DFT results

Crystal, Symmetry, Case, measured, Method, Result
ordered Ba0.125Sr0.875TiO3, #221, -, -, DFT-r2SCAN, bulk modulus 188 GPa
magnesium vanadium oxide (MgVO3), #62, -, -, r²SCAN+U, shear modulus 115 GPa; Young's modulus 290 GPa
Pd3Tl2S2, R-3m, (0001) surface, -, RPBE, work function 4.27 eV
intermetallic Ca3IrSn3, #12, -, -, DFT-r2SCAN, net magnetic moment 0.00 μB per atom
Y5PS4, #87, -, -, r²SCAN+rVV10, shear modulus 56 GPa; Young's modulus 141 GPa
calcium rhodium silicide (CaRh2Si), #62, -, -, DFT-r2SCAN, volume 16.6 Å³ per atom
orthorhombic GeS, #62, -, formation enthalpy -69 kJ/mol (orthorhombic), r²SCAN+rVV10, formation energy -0.28 eV per atom
intermetallic Pu2ZnBi4, #115, -, -, DFT-r2SCAN, volume 29.2 Å³ per atom